Simulation summary

Q: What does WC give for an As-for-S substitution (site 6 of 8) in Zn7CdS8 (space group Pm) (1-in-16 replacement) (remark: doubtful)?
A: The net spin magnetization integrated over the cell is 0.329 μB and the maximum local spin moment is 0.071 μB.

Task: estimate the r²SCAN result for CrB-type manganese monoboride(100) surface (film 8.7 angstroms in thickness).
Answer: γ_surf 3.32 J/m^2

Task: estimate the vdW-DF-cx result for an In-for-Ta substitution in AlTa2C MAX phase (1-in-16 replacement).
Answer: electronic density of states near the Fermi level (within about 0.4 eV) 0.304 states/eV per atom

Task: estimate the HLE16 result for cotunnite hafnium dioxide(010) surface (film 9.9 angstroms in thickness).
Answer: E_vac − E_CBM 5.15 eV
In experiments on HfO2 (phase not stated), the electron affinity is 2.5 eV.

Task: estimate the vdW-DF2 result for TiGe(001) surface (space group Cmcm) (film 12.8 angstroms in thickness) (remark: doubtful: it includes the strain energy of another functional's geometry).
Answer: γ_surf 0.94 J/m^2

Q: What does WC give for Ag5F4Br(100) surface (space group I4/m) (film 11.7 angstroms in thickness)?
A: The γ_surf is 0.39 J/m^2.

Q: What does GGA-PBEsol give for NiRb2S2 (space group Immm)?
A: The polycrystalline shear modulus in the Voigt-Reuss-Hill approximation is 17.71 GPa, the Hill-averaged Young's modulus is 45.95 GPa and the νH is 0.297.

Task: estimate the r2SCAN+D3(BJ)-ATM+SOC result for Rh2PtIn (space group P4/mmm).
Answer: electronic density of states near the Fermi level (within about 0.4 eV) 0.835 states/eV per atom

Task: estimate the r²SCAN result for a Ge-for-Al substitution in AlZnCuBa (space group R3m) (1-in-8 replacement).
Answer: ΔE_sub -0.08 eV

Q: What does HSE06+D3 give for a free-standing 2D crystal of HgNO3I (space group Pnma) (1-layer)?
A: The computed minimum direct energy gap is 4.111 eV.

Q: What does GGA-PBEsol give for a (11-20)-oriented slab of NiCo2Ir (thickness ≈ 8 Å, Pt substituted for the outermost Co) (remark: doubtful: the cells may differ in a second way, such as a distortion that only some of them made, so their differences needn't come from the stated change)?
A: The electron work function is 4.98 eV.

Q: What does r²SCAN give for NbAgSe3 (space group Cmcm)?
A: The electronic density of states near the Fermi level (within about 0.4 eV) is 0.122 states/eV per atom.

Task: estimate the GGA-PBEsol result for Co6Mn2TiAs6 (space group R-3).
Answer: formation energy -0.24 eV/atom

Q: What does HSE give for an Au-for-Se substitution (4-fold site) in Bi2Se3O10 (space group C2/c) (1-in-6 replacement)?
A: The computed maximum gap around the Fermi energy is 1.987 eV, the computed occupied-unoccupied gap is 0.819 eV, the net spin magnetization integrated over the cell is 3 μB and the maximum local spin moment is 0.569 μB.

Q: What does GGA-PBEsol give for Ti4C2GeSn(11-20) surface (space group P-6m2) (film 6.2 angstroms in thickness)?
A: The γ_surf is 2.46 J/m^2.

Q: What does r2SCAN+SOC give for a Ge-for-Sb substitution in ScYSb2 (space group R-3m) (1-in-14 replacement)?
A: The electronic density of states near the Fermi level (within about 0.4 eV) is 0.173 states/eV per atom.